DFT results

Zn<sub>0.375</sub>Cd<sub>0.625</sub>Se/Zn<sub>0.1875</sub>Cd<sub>0.3125</sub>Mg<sub>0.5</sub>Se heterostructure, coherently strained to (001)-oriented InP by HSE06 + spin-orbit coupling => CBO (second layer relative to the first layer) 0.496 eV, VBO (first layer relative to the second layer) 0.393 eV, computed band gap of the first layer 1.62 eV, computed band gap of the second layer 2.51 eV
ZnSe(110)/CaTiO<sub>3</sub>(001) interface by r2SCAN+rVV10 => ideal work of separation 0.992 J m-2, minimum atom–atom distance between film and substrate 2.01 angstrom, dipole-induced potential shift at the interface 1.51 eV
TbN(100)/monoclinic BiVO<sub>4</sub>(010) by r2SCAN+rVV10 with HSE06 band edges (remark: 4f levels left out) => VBO (film relative to the substrate) 2.45 eV, CBO (film relative to the substrate) 0.0388 eV
In(101)/rhombohedral MoS<sub>2</sub>(0001) interface by r2SCAN+rVV10 => minimum atom–atom distance between film and substrate 3.02 angstrom, dipole-induced potential shift at the interface -0.766 eV
SnO<sub>2</sub>(100)/Na<sub>2</sub>HgO<sub>2</sub>(001) interface by r2SCAN+rVV10 => ideal work of separation 0.409 J m-2, minimum atom–atom distance between film and substrate 2.43 angstrom, dipole-induced potential shift at the interface 2.26 eV
P42/mnm GeO2(110) on Imma BaPbO3(001), fit 3 by r2SCAN+rVV10 with HSE06 band edges => VBO (film relative to the substrate) -0.645 eV, CBO (film relative to the substrate) 2.59 eV
Al0.1875Ga0.8125As/AlAs on AlAs0.25P0.75(001) by HSE06 + spin-orbit coupling => CBO (second layer relative to the first layer) -0.409 eV, VBO (first layer relative to the second layer) 0.500 eV, computed band gap of the first layer 1.66 eV, computed band gap of the second layer 1.75 eV
La<sub>2</sub>Pd<sub>2</sub>O<sub>5</sub>(110)/YScO<sub>3</sub>(110) by r2SCAN+rVV10 with HSE06 band edges => VBO (film relative to the substrate) 1.37 eV, CBO (film relative to the substrate) -2.07 eV
AlAsO<sub>4</sub>(01-12)/ScTaO<sub>4</sub>(010) by r2SCAN+rVV10 with HSE06 band edges => VBO (film relative to the substrate) 0.0325 eV, CBO (film relative to the substrate) 0.471 eV
InOBr on Bi2Se3 by r2SCAN+rVV10 => binding energy per unit area 10.8 meV Å⁻², vertical distance between the layers 3.41 angstrom, interface dipole (ID) -0.0134 eV
hexagonal MoS<sub>2</sub>(0001) covered by V<sub>3</sub>Si(111) by r2SCAN+rVV10 with HSE06 band edges (remark: this method failed a lab check: a barrier's change between two metals on one substrate) => barrier height Φ<sub>Bn</sub> 0.797 eV, barrier height Φ<sub>Bp</sub> 0.650 eV
Cr<sub>3</sub>C<sub>2</sub>(001)/Zr<sub>5</sub>Al<sub>3</sub>C(10-10) interface by r2SCAN+rVV10 => ideal work of separation 3.88 J m-2, minimum atom–atom distance between film and substrate 2.11 angstrom, Φ(film) − Φ(substrate) 0.0342 eV
I41/amd HfSiO4(100) on P43212 Y2Ge2O7(100) by r2SCAN+rVV10 with HSE06 band edges => VBO (film relative to the substrate) 0.250 eV, CBO (film relative to the substrate) 1.71 eV
K<sub>2</sub>Se<sub>3</sub>(100)/La<sub>2</sub>O<sub>2</sub>S(01-11) interface by r2SCAN+rVV10 => ideal work of separation 0.371 J m-2, minimum atom–atom distance between film and substrate 2.46 angstrom, dipole-induced potential shift at the interface 0.581 eV
Na(110)/Mo<sub>5</sub>Ge<sub>3</sub>(101) interface, lattice match 2 by r2SCAN+rVV10 => ideal work of separation 1.39 J m-2, minimum atom–atom distance between film and substrate 2.87 angstrom, Φ(film) − Φ(substrate) -1.54 eV
LaScO<sub>3</sub>/CaSnO<sub>3</sub> heterostructure, coherently strained to (001)-oriented KTaO<sub>3</sub> by a dielectric-dependent hybrid + spin-orbit coupling => VBO (first layer relative to the second layer) 0.825 eV, computed band gap of the first layer 6.20 eV, computed band gap of the second layer 4.83 eV